DFT results

* ZrTiAs (I4/mmm), (101) surface, ending in half a plane of Zr over Ti and, on the other side, ending in half a plane of Zr over As: r²SCAN surface energy γ̄ (mean of top and bottom surfaces) 2.12 J/m^2, half the trace of the mean surface stress tensor (tensile positive) 2.5 N/m
* WZ InP, In-site vacancy (V(In)): r²SCAN+rVV10 with HSE06 band edges trap level E_t − E_v (+/0) 0.92 eV, trap depth E_c − E_t (+/0) 0.56 eV
* Ge, C-Sn pair (C(Ge)–Sn(Ge)): HSE06 (remark: shallow levels aren't counted) equilibrium charge state over the whole gap 0 e
* Sc₀.₂₅Ta₀.₇₅B₂ (No. 191), statistically disordered mixed crystal: r²SCAN mixing enthalpy -96.6 meV/atom, regular-solution coefficient of the mixing energy -1.546 eV per shared site, theoretical density 10.13 g/cc, (V − V_Vegard)/V_Vegard -1.4 %
* brookite TiO₂, Ti-site vacancy (V(Ti)): r²SCAN with HSE06 band edges unpaired-spin count for q = +4 2, unpaired-spin count for q = +3 1, unpaired-spin count for q = +1 1, unpaired-spin count for q = -1 1, unpaired-spin count for q = -2 0.00, unpaired-spin count for q = -4 0.00
* BeTe (F-43m), interstitial H, in the growth that favours it most: r²SCAN with HSE06 band edges E_f(q = +1, E_F = E_VBM) 1.49 eV, E_f(q = -1, E_F = E_VBM) 3.36 eV
* TaLiO₃, Niᵢ migration, rhombohedral, doubly positive, unpaired electrons: 2: RPA+ on HSE06's orbitals (remark: this method missed its lab check) migration barrier in the (0 0 1) plane 2.10 eV
* monoclinic AuAsO₄ (No. 15), Si at the As position (Si(As)), in equilibrium with the phases into which the crystal would decompose: r²SCAN with HSE06 band edges energy of defect formation with the Fermi level at the gap centre 2.00 eV
* monoclinic Ti₂Lu₂O₇ (No. 12), (111) surface plane, O-terminated, with O and Lu beneath, from the bulk band edges: r²SCAN IP 6.58 eV
* alpha-P₃N₅ (No. 15), S at the N position (S(N)), site 4a at 0 0 0: HSE06 trap level E_t − E_v (+/-) 2.93 eV, trap depth E_c − E_t (+/-) 2.13 eV, trap level E_t − E_v (-/3-) 3.35 eV, trap depth E_c − E_t (-/3-) 1.70 eV
* tetragonal Pt₃NiMg₄ (No. 139), (100) surface plane, Pt3NiMg4-terminated, with Pt3NiMg4 beneath: r²SCAN vertical relaxation of surface magnesium (negative towards the centre of the slab) 0.13 Å, vertical relaxation of surface nickel (negative towards the centre of the slab) -0.24 Å, vertical relaxation of surface platinum (negative towards the centre of the slab) -0.14 Å
* monoclinic ZrKCsS₃ (No. 15), K-site vacancy (V(K)): r²SCAN+rVV10 with HSE06 band edges (remark: further charges may be stable) photoluminescence linewidth at 300 K for recombination of a conduction-band electron with the defect in charge state 0 0.53 eV